Relaxed structures from a DFT study of Na on Zn's site at the threading screw (c-type) dislocation in ZnO (P63mc)

They can include metastable forms and reference structures, such as a clean host or a free molecule. Learned potentials proposed many of the starting structures, and made any amorphous part.

The defect in the dipole's cell (NaO336Zn335, charge -1), relaxed in r2SCAN:
672
Lattice="17.7143 -19.567 2.6031 20.9673 19.567 -2.603 0 0 10.4225" pbc="T T T"
O 27.65 12.132 -1.484
O 18.054 12.093 -1.382
O 16.465 14.844 -1.366
O 21.231 12.133 -1.252
O 24.444 12.14 -1.289
Zn 14.753 10.226 -1.052
O 19.612 14.963 -1.138
O 22.833 14.958 -1.084
Zn 27.698 10.245 -0.915
Zn 26.08 7.443 -0.797
Zn 16.39 7.47 -0.845
Zn 18.002 10.228 -0.779
Zn 16.377 12.968 -0.834
O 21.205 17.768 -0.811
Zn 19.608 7.433 -0.664
Zn 22.845 7.448 -0.65
Zn 21.223 10.251 -0.67
Zn 24.461 10.252 -0.716
Zn 26.088 13.046 -0.695
Zn 17.987 4.645 -0.576
Zn 24.477 4.645 -0.57
Zn 19.599 13.059 -0.631
Zn 22.84 13.051 -0.582
Zn 21.229 4.649 -0.489
Zn 17.945 15.847 -0.522
Zn 21.206 15.84 -0.382
Zn 19.625 1.873 -0.241
O 35.626 1.867 -0.243
O 5.118 4.651 -0.093
O 32.336 1.891 0.028
Zn 1.86 0.9 0.116
Zn 5.103 0.89 0.115
O 8.294 4.771 0.103
Zn 14.602 -0.893 0.196
Zn 27.649 -0.882 0.22
Zn 8.304 0.845 0.209
Zn 37.286 0.89 0.159
O 9.76 2.124 0.192
O 34.038 4.667 0.227
Zn 33.962 0.866 0.287
O 9.986 7.454 0.432
Zn 16.358 -3.665 0.526
Zn 26.078 -3.671 0.51
Zn 6.717 3.664 0.518
O 11.458 -4.641 0.631
O 11.639 4.639 0.62
O 11.595 10.254 0.574
O 30.983 -4.687 0.689
O 30.815 4.679 0.67
Zn 30.883 -1.483 0.753
Zn 11.53 1.541 0.772
O 13.208 7.459 0.799
Zn 27.615 -6.562 0.944
Zn 13.138 -3.588 0.871
Zn 32.478 3.601 0.927
Zn 9.818 3.922 0.944
Zn 8.274 6.579 0.871
O 29.236 7.462 0.901
O 14.808 10.264 0.928
Zn 29.172 -3.929 0.981
O 8.28 -4.609 1.104
O 32.794 -2.046 1.142
O 13.437 1.988 1.097
O 14.826 4.689 1.149
O 27.582 4.658 1.115
O 16.42 7.462 1.133
O 27.629 10.256 1.063
O 16.403 13.095 1.138
O 9.955 -1.714 1.217
O 29.265 1.832 1.154
Zn 11.532 6.523 1.232
O 26.009 7.465 1.178
O 18.017 10.276 1.197
Zn 11.571 -6.496 1.253
Zn 30.869 -6.542 1.332
Zn 30.92 6.513 1.338
O 19.603 7.438 1.313
O 22.807 7.46 1.328
O 21.211 10.279 1.308
O 24.419 10.286 1.262
O 19.612 13.108 1.347
O 26.036 13.098 1.286
Zn 9.952 -9.321 1.383
O 5.096 -4.609 1.418
O 17.985 4.605 1.403
O 24.405 4.645 1.409
Zn 13.134 9.336 1.397
O 22.82 13.096 1.395
Zn 9.975 -3.691 1.523
O 25.973 1.855 1.518
Zn 29.294 3.776 1.54
O 21.199 4.621 1.49
Zn 29.301 9.32 1.534
O 17.985 15.922 1.454
Zn 8.351 -6.51 1.623
O 6.705 -1.81 1.597
Zn 14.733 12.135 1.563
O 21.205 15.899 1.595
Zn 32.472 -3.848 1.735
O 16.35 1.762 1.67
O 19.585 1.801 1.74
O 22.819 1.811 1.73
Zn 13.141 3.822 1.671
Zn 27.676 6.534 1.686
Zn 14.748 6.582 1.666
Zn 16.363 9.344 1.715
O 3.484 -1.806 1.76
O 35.663 -1.767 1.765
Zn 26.055 9.324 1.798
Zn 17.971 12.139 1.849
Zn 27.664 12.087 1.756
Zn 16.298 14.959 1.82
Zn 17.969 6.513 1.908
Zn 24.442 6.536 1.934
Zn 19.593 9.321 1.898
Zn 22.826 9.334 1.928
Zn 24.445 12.132 1.942
Zn 6.755 -3.742 2.019
Zn 16.331 3.716 2.002
Zn 26.063 3.754 2.015
Zn 21.21 6.523 2.004
Zn 21.201 12.133 1.977
O 17.934 -1 2.084
O 21.213 -0.989 2.059
O 24.482 -0.983 2.067
O 1.861 0.981 2.1
O 5.124 0.983 2.103
O 37.272 0.992 2.142
Zn 19.554 14.937 2.096
Zn 22.816 14.919 2.144
Zn 3.497 -3.733 2.189
O 14.569 -1.055 2.229
O 27.734 -0.982 2.238
Zn 30.384 0.786 2.217
O 8.348 1.01 2.21
Zn 27.587 0.994 2.152
Zn 19.582 3.726 2.173
Zn 22.83 3.731 2.167
Zn 8.257 -0.927 2.294
Zn 11.058 -0.644 2.277
Zn 14.634 0.952 2.296
O 33.916 1.014 2.318
O 19.591 -3.758 2.361
O 22.852 -3.756 2.37
Zn 33.868 -1.01 2.413
Zn 24.461 0.953 2.436
Zn 21.156 17.7 2.405
O 16.314 -14.918 2.543
O 19.578 -14.918 2.454
O 16.334 -3.757 2.504
O 26.111 -3.768 2.491
Zn 5.112 -0.958 2.459
Zn 37.279 -0.95 2.515
Zn 1.863 -0.95 2.51
Zn 17.965 0.94 2.455
Zn 21.214 0.941 2.469
O 6.745 3.753 2.509
O 17.96 -12.133 2.641
O 21.206 -12.122 2.612
O 19.59 -9.327 2.645
O 17.974 -6.53 2.613
O 21.213 -6.53 2.552
O 24.465 -6.534 2.646
O 30.875 -0.963 2.587
O 24.421 -12.078 2.734
O 22.822 -9.308 2.677
O 11.537 1.119 2.716
O 14.723 -12.11 2.824
O 16.358 -9.337 2.763
O 14.734 -6.57 2.824
Zn 19.588 -1.833 2.791
Zn 22.858 -1.824 2.797
Zn 3.487 1.826 2.823
O 8.345 6.564 2.847
O 26.075 -9.329 2.867
O 27.69 -6.543 2.922
O 13.086 -3.798 2.859
O 29.307 -3.831 2.93
Zn 16.305 -1.81 2.856
Zn 26.091 -1.815 2.923
Zn 6.709 1.823 2.931
Zn 35.634 1.788 2.924
O 9.942 3.845 2.896
O 32.444 3.809 2.915
Zn 17.959 -15.887 3.028
Zn 21.197 -15.889 3.01
O 13.11 -9.311 3.024
O 9.991 9.313 3.026
O 11.479 -12.099 3.121
Zn 17.991 -4.622 3.122
Zn 21.226 -4.62 3.055
Zn 24.463 -4.613 3.135
Zn 5.094 4.634 3.127
Zn 14.726 -15.908 3.194
Zn 19.591 -13.087 3.195
Zn 22.807 -13.082 3.244
Zn 19.608 -7.442 3.23
O 11.496 -6.503 3.234
Zn 29.275 -1.884 3.203
Zn 9.811 1.917 3.238
O 11.594 6.488 3.214
Zn 16.364 -13.093 3.297
Zn 17.997 -10.278 3.309
Zn 21.208 -10.261 3.272
Zn 22.823 -7.421 3.255
O 30.932 -6.502 3.313
Zn 14.787 -4.672 3.325
O 30.861 6.541 3.317
Zn 24.406 -10.225 3.394
O 9.886 -9.303 3.362
Zn 16.404 -7.46 3.357
Zn 26.024 -7.441 3.443
Zn 13.201 -1.936 3.421
Zn 8.247 4.682 3.409
Zn 34.136 4.667 3.397
O 13.204 9.282 3.376
Zn 13.145 -13.07 3.538
Zn 14.774 -10.258 3.494
Zn 27.605 -4.636 3.453
O 9.769 -3.835 3.493
Zn 32.543 1.927 3.464
O 29.125 3.97 3.5
O 29.249 9.332 3.514
O 14.837 12.082 3.537
O 8.252 -6.542 3.603
O 13.134 3.58 3.638
O 14.782 6.45 3.64
Zn 9.922 7.45 3.65
Zn 27.64 -10.237 3.652
Zn 13.174 -7.446 3.655
O 32.489 -3.594 3.697
O 27.591 6.604 3.663
O 16.414 9.272 3.691
O 27.633 12.121 3.735
Zn 11.557 -10.256 3.797
Zn 29.249 -7.426 3.755
Zn 11.55 -4.619 3.829
O 26.015 9.352 3.775
Zn 11.539 10.263 3.808
O 18.035 12.104 3.824
O 16.466 14.928 3.794
Zn 30.82 -4.627 3.944
Zn 11.469 4.637 3.874
Zn 30.92 4.641 3.885
O 17.995 6.457 3.886
O 24.399 6.519 3.914
O 19.619 9.289 3.875
O 22.819 9.324 3.907
O 24.437 12.159 3.921
Zn 9.953 -7.452 4.018
O 6.677 -3.647 4.009
O 11.349 -1.383 3.985
O 27.474 1.076 4.048
O 30.668 1.474 3.964
O 16.363 3.639 3.98
O 25.974 3.735 3.996
O 21.205 6.485 3.982
Zn 13.117 7.436 4.047
O 21.227 12.133 3.957
O 22.786 3.68 4.147
Zn 29.306 7.453 4.114
O 19.624 14.948 4.079
O 22.842 14.962 4.125
O 3.459 -3.671 4.168
O 19.578 3.671 4.151
Zn 14.751 10.228 4.161
O 8.174 -0.796 4.274
O 14.611 0.834 4.295
Zn 28.896 2.255 4.343
Zn 14.683 4.606 4.343
Zn 27.687 10.236 4.305
Zn 16.368 13.042 4.332
Zn 8.273 -4.761 4.385
Zn 9.556 -2.142 4.366
O 5.048 -0.88 4.439
O 33.844 -0.892 4.404
O 17.93 0.883 4.431
O 21.171 0.887 4.447
O 24.378 0.88 4.415
Zn 12.778 1.722 4.355
Zn 27.583 4.796 4.398
Zn 16.345 7.424 4.362
Zn 26.024 7.501 4.426
Zn 17.975 10.233 4.42
O 21.225 17.763 4.387
O 1.828 -0.892 4.489
O 37.242 -0.891 4.491
Zn 19.576 7.437 4.541
Zn 21.202 10.253 4.542
Zn 24.437 10.277 4.498
Zn 26.082 13.06 4.518
Zn 5.096 -4.65 4.644
Zn 31.964 -1.808 4.599
Zn 17.932 4.633 4.637
Zn 24.398 4.688 4.647
Zn 22.807 7.468 4.565
Zn 19.591 13.045 4.579
Zn 22.83 13.058 4.629
Zn 21.184 4.656 4.721
Zn 17.969 15.83 4.695
O 16.355 -1.879 4.845
O 19.598 -1.879 4.773
O 22.85 -1.879 4.776
Zn 16.242 1.85 4.801
O 3.51 1.871 4.805
Zn 21.216 15.84 4.821
Zn 6.666 -1.872 4.918
O 26.093 -1.922 4.859
Zn 35.53 -1.849 4.867
O 6.807 1.859 4.916
Zn 25.987 1.915 4.873
O 35.662 1.855 4.915
O 17.958 -15.813 5.009
O 21.211 -15.817 4.991
O 21.24 -4.651 5.035
Zn 3.45 -1.877 4.995
Zn 19.551 1.87 4.962
Zn 22.792 1.876 4.961
O 24.516 -4.664 5.116
O 17.98 -4.649 5.102
O 29.998 -1.964 5.083
O 5.145 4.64 5.11
O 14.707 -15.826 5.174
O 19.599 -13.039 5.174
O 22.837 -13.028 5.225
O 19.61 -7.444 5.21
O 22.859 -7.435 5.234
O 10.132 1.878 5.169
O 16.35 -13.041 5.277
O 17.993 -10.26 5.288
O 21.225 -10.238 5.252
O 16.392 -7.482 5.334
O 14.799 -4.768 5.305
Zn 17.99 -0.895 5.306
Zn 21.235 -0.903 5.288
Zn 24.515 -0.912 5.292
Na 27.988 -0.749 5.304
Zn 1.874 0.899 5.327
Zn 5.138 0.891 5.331
Zn 17.944 -17.739 5.442
O 24.464 -10.218 5.372
O 26.122 -7.435 5.42
O 27.827 -4.604 5.425
O 13.329 -2.123 5.396
Zn 14.789 -0.848 5.412
Zn 8.481 0.884 5.415
Zn 37.305 0.885 5.366
O 8.4 4.647 5.378
O 34.123 4.764 5.38
O 13.119 -12.993 5.514
O 14.741 -10.227 5.473
Zn 34.086 0.803 5.479
O 32.644 2.096 5.452
O 13.11 -7.446 5.638
Zn 19.624 -3.679 5.593
Zn 22.876 -3.68 5.589
O 9.999 7.438 5.629
Zn 19.586 -14.943 5.685
O 29.349 -7.464 5.734
Zn 16.382 -3.665 5.717
Zn 26.114 -3.632 5.749
Zn 6.735 3.66 5.749
Zn 16.356 -14.953 5.781
Zn 21.204 -12.117 5.844
O 11.504 -10.238 5.778
Zn 18.011 -6.479 5.839
Zn 21.231 -6.475 5.785
O 11.451 -4.635 5.827
O 11.626 4.635 5.846
O 11.597 10.234 5.787
Zn 17.993 -12.14 5.875
Zn 19.609 -9.299 5.877
Zn 22.819 -9.281 5.914
Zn 24.462 -6.471 5.884
O 31.053 -4.7 5.918
O 30.787 4.642 5.888
Zn 14.788 -12.113 6.046
Zn 24.4 -12.086 5.98
Zn 16.412 -9.332 5.998
O 9.884 -7.448 6.001
Zn 11.557 -1.543 5.978
Zn 30.855 1.523 5.981
O 13.196 7.43 6.023
Zn 26.051 -9.283 6.097
Zn 14.825 -6.574 6.075
Zn 27.697 -6.445 6.125
Zn 13.275 -3.92 6.147
Zn 29.418 -3.538 6.108
Zn 9.95 3.583 6.087
Zn 8.326 6.493 6.065
O 29.23 7.48 6.099
O 14.812 10.227 6.138
Zn 32.598 3.886 6.209
Zn 13.175 -9.319 6.254
O 9.648 -1.987 6.309
O 28.955 1.943 6.304
O 14.804 4.603 6.315
O 16.406 7.423 6.338
O 27.646 10.293 6.284
O 16.462 12.991 6.311
Zn 11.572 -12.118 6.368
Zn 11.561 -6.517 6.436
O 8.261 -4.684 6.36
O 13.131 1.709 6.426
O 27.589 4.702 6.376
O 26.01 7.485 6.404
O 18.031 10.223 6.398
Zn 11.517 6.491 6.469
Zn 30.897 6.512 6.521
O 19.613 7.422 6.521
O 22.82 7.45 6.544
O 21.225 10.268 6.521
O 24.428 10.294 6.477
O 26.057 13.112 6.497
Zn 9.958 -9.325 6.592
Zn 30.872 -6.519 6.573
O 5.097 -4.596 6.624
O 17.987 4.606 6.62
O 24.423 4.621 6.627
Zn 13.136 9.31 6.605
O 19.633 13.087 6.56
O 22.838 13.095 6.607
O 32.574 -1.745 6.66
Zn 13.111 3.686 6.735
O 21.212 4.613 6.702
Zn 29.31 9.334 6.745
O 18.036 15.919 6.686
Zn 32.489 -3.724 6.849
O 16.379 1.804 6.798
Zn 14.737 6.503 6.839
Zn 14.763 12.099 6.754
O 21.246 15.896 6.801
Zn 8.341 -6.578 6.872
Zn 9.949 -3.821 6.88
O 6.734 -1.763 6.891
O 35.745 -1.813 6.862
O 19.596 1.803 6.944
O 22.83 1.802 6.943
O 26.076 1.751 6.86
Zn 29.258 3.785 6.883
Zn 27.678 6.58 6.927
Zn 16.367 9.305 6.917
O 3.495 -1.798 6.977
Zn 26.071 9.353 7.015
Zn 17.972 6.513 7.119
Zn 24.455 6.52 7.149
Zn 19.613 9.299 7.111
Zn 22.842 9.327 7.141
Zn 18.02 12.069 7.063
Zn 16.46 14.781 7.089
Zn 6.756 -3.717 7.22
Zn 16.332 3.735 7.224
Zn 26.083 3.702 7.197
Zn 21.22 6.514 7.217
Zn 21.228 12.121 7.191
Zn 24.47 12.142 7.155
O 17.97 -0.99 7.295
O 21.239 -0.989 7.274
O 24.528 -1.021 7.292
O 1.882 0.984 7.31
O 5.155 0.996 7.315
Zn 19.615 14.915 7.305
O 17.956 -17.695 7.425
Zn 3.502 -3.726 7.405
O 14.745 -1.017 7.414
O 8.518 1.049 7.45
O 37.301 0.986 7.355
Zn 19.589 3.727 7.38
Zn 22.839 3.722 7.387
Zn 22.856 14.918 7.357
O 27.944 -1.105 7.54
Zn 8.455 -0.958 7.515
Zn 12.027 0.641 7.487
Zn 14.83 0.921 7.5
Zn 27.768 0.871 7.522
O 34.075 1.016 7.484
O 19.608 -3.756 7.575
O 22.863 -3.769 7.572
Zn 34.203 -0.928 7.6
Zn 31.393 -0.608 7.557
Zn 24.462 0.918 7.628
Zn 21.25 17.689 7.63
O 19.592 -14.922 7.665
O 16.352 -3.757 7.708
O 26.124 -3.78 7.731
Zn 37.316 -0.956 7.717
Zn 1.874 -0.947 7.721
Zn 5.124 -0.944 7.684
Zn 21.22 0.941 7.682
Zn 17.976 0.951 7.651
O 6.758 3.752 7.728
O 16.329 -14.923 7.762
O 21.221 -12.132 7.824
O 17.985 -6.534 7.82
O 21.223 -6.539 7.764
O 17.972 -12.135 7.854
O 19.599 -9.333 7.856
O 22.837 -9.329 7.891
O 24.47 -6.545 7.862
O 11.553 -1.124 7.922
O 14.753 -12.076 8.025
O 24.461 -12.127 7.955
O 16.372 -9.328 7.975
Zn 19.616 -1.83 8.007
Zn 22.884 -1.84 7.995
O 30.871 1.148 7.964
Zn 3.512 1.832 8.03
O 8.356 6.565 8.041
O 26.081 -9.344 8.073
O 14.754 -6.562 8.052
O 27.711 -6.58 8.098
O 13.149 -3.849 8.1
O 29.4 -3.83 8.092
Zn 16.388 -1.827 8.13
Zn 26.192 -1.818 8.053
Zn 6.787 1.806 8.081
O 10.002 3.792 8.076
Zn 17.972 -15.891 8.241
Zn 21.214 -15.89 8.219
O 13.112 -9.306 8.235
Zn 35.71 1.822 8.195
O 32.487 3.851 8.163
O 9.98 9.303 8.238
Zn 18.011 -4.627 8.322
Zn 21.239 -4.628 8.264
Zn 24.47 -4.623 8.344
Zn 5.107 4.622 8.349
Zn 14.731 -15.924 8.382
Zn 19.602 -13.091 8.408
O 11.484 -12.098 8.352
Zn 19.617 -7.448 8.441
O 11.496 -6.487 8.42
Zn 13.282 -1.919 8.441
Zn 16.372 -13.094 8.503
Zn 22.821 -13.094 8.458
Zn 18.005 -10.281 8.524
Zn 21.215 -10.27 8.484
Zn 22.831 -7.438 8.465
Zn 32.605 1.915 8.518
Zn 8.306 4.67 8.545
O 11.592 6.497 8.45
O 30.844 6.515 8.502
Zn 24.424 -10.26 8.597
O 9.889 -9.28 8.574
Zn 16.423 -7.459 8.583
Zn 26.042 -7.451 8.636
O 30.938 -6.546 8.551
Zn 14.85 -4.677 8.612
Zn 27.684 -4.662 8.559
Zn 9.888 1.931 8.638
O 13.204 9.292 8.585
Zn 14.787 -10.234 8.71
Zn 29.265 -1.964 8.675
O 13.314 3.828 8.705
Zn 34.183 4.674 8.679
O 29.251 9.311 8.725
O 14.836 12.08 8.735
Zn 13.19 -13.005 8.766
O 8.306 -6.45 8.847
O 32.676 -3.887 8.809
O 9.954 -3.581 8.849
O 14.835 6.536 8.82
Zn 27.64 -10.26 8.859
Zn 13.174 -7.438 8.856
O 29.274 3.623 8.853
O 27.648 6.486 8.901
Zn 9.916 7.442 8.871
O 16.432 9.305 8.897
Zn 11.556 -10.244 9.011
Zn 29.246 -7.449 8.977
Zn 11.537 4.616 9.045
O 26.041 9.312 8.991
Zn 11.532 10.242 9.017
Zn 11.622 -4.635 9.081
Zn 30.889 -4.649 9.119
Zn 30.952 4.643 9.12
O 18.019 6.468 9.1
O 24.434 6.483 9.125
O 19.638 9.284 9.089
O 22.835 9.309 9.119
O 6.72 -3.641 9.198
O 31.111 -1.388 9.243
O 11.734 1.37 9.199
O 16.405 3.641 9.214
O 26.04 3.665 9.173
O 21.231 6.477 9.194
Zn 13.134 7.443 9.239
Zn 9.973 -7.433 9.251
Zn 29.317 7.439 9.347
O 3.498 -3.67 9.384
O 19.619 3.669 9.359
O 22.833 3.671 9.364
O 8.476 -0.839 9.515
O 14.904 0.789 9.48
O 27.764 0.836 9.531
Zn 29.571 1.754 9.544
Zn 6.742 -7.424 9.565
Zn 8.404 -4.605 9.553
Zn 32.896 -2.168 9.63
Zn 10.319 -1.724 9.569
O 34.265 -0.792 9.57
O 18.026 0.873 9.63
O 24.457 0.87 9.605
Zn 13.526 2.135 9.576
Zn 27.715 4.621 9.568
Zn 14.811 4.753 9.597
O 1.9 -0.891 9.7
O 5.151 -0.888 9.661
O 37.368 -0.882 9.697
O 21.233 0.885 9.66
Zn 5.151 -4.633 9.857
Zn 6.845 -1.852 10.022
O 19.57 -1.879 9.988
O 22.831 -1.889 9.978
O 3.489 1.876 10.012
Zn 26.132 1.861 9.968
O 16.275 -1.865 10.114
O 26.076 -1.895 10.06
O 6.734 1.876 10.071
Zn 16.415 1.865 10.12
O 17.968 -15.812 10.221
O 21.219 -15.812 10.199
O 21.213 -4.652 10.245
Zn 3.531 -1.872 10.199
Zn 35.753 -1.876 10.22
Zn 22.869 1.865 10.171
O 24.47 -4.662 10.325
O 17.946 -4.644 10.306
O 14.719 -15.811 10.372
O 19.593 -13.033 10.386
O 22.83 -13.041 10.437
O 19.587 -7.439 10.421
O 22.835 -7.44 10.444
O 12.946 -1.886 10.371
O 16.348 -13.028 10.485
O 17.974 -10.241 10.502
O 21.211 -10.24 10.463
O 27.658 -4.79 10.541
Zn 17.95 -0.898 10.523
Zn 21.214 -0.908 10.498
Zn 24.455 -0.899 10.503
O 24.44 -10.243 10.574
O 26.058 -7.495 10.616
O 16.347 -7.439 10.559
O 14.688 -4.65 10.581
O 29.102 -2.159 10.63
Zn 17.97 -17.738 10.656
O 13.128 -12.999 10.742
O 14.733 -10.22 10.688
O 13.091 -7.44 10.835
Zn 19.597 -3.681 10.804
Zn 22.84 -3.681 10.811
Zn 19.596 -14.938 10.896
Zn 16.369 -14.939 10.982
O 11.497 -10.24 10.989
O 29.32 -7.478 10.96
Zn 21.212 -6.476 10.996
Zn 17.99 -12.126 11.085
Zn 21.204 -12.119 11.056
Zn 19.6 -9.296 11.089
Zn 22.81 -9.287 11.121
Zn 17.992 -6.471 11.058
Zn 24.438 -6.477 11.087
Zn 24.403 -12.111 11.178
Zn 16.393 -9.299 11.21
O 9.891 -7.44 11.228
Zn 14.793 -12.1 11.27
Zn 26.022 -9.329 11.309
Zn 14.766 -6.493 11.271
Zn 13.165 -9.306 11.466
Zn 11.556 -12.126 11.563
O 17.943 -17.69 12.638
